Calculations on Ga-site Al complexed with Ga-site B in wurtzite GaN (space group P6_3mc) (charge +1, Cs symmetry, local vibrational mode: the 5th highest of 10 found about its light atoms, in a phonon gap) with r²SCAN (remark: further local modes may be missing) yield a fraction of the mode's kinetic energy on one N atom 1.88 Å from the defect Al atom of 0.34, a fraction of the mode's kinetic energy localized on the defect's Al atom of 0.22, a proportion of the vibrational mode's kinetic energy carried by an N neighbour 1.53 Å away from the B of the defect (greater share of 2 such neighbours) of 0.07, a fraction of the mode's kinetic energy on one N atom 1.54 Å from the defect B atom of 0.06, a fraction of the mode's kinetic energy localized on the defect's B atom of 0.05 and a fraction of the mode's kinetic energy on an N atom 1.53 Å from the defect's B (smaller fraction of 2 such atoms) of 0.04.